r²SCAN with HSE06 band edges predicts that the VZn3/SiGe(001) interface (remark: this method failed its lab check) has an electron barrier of 0.68 eV and a hole barrier of 0.35 eV.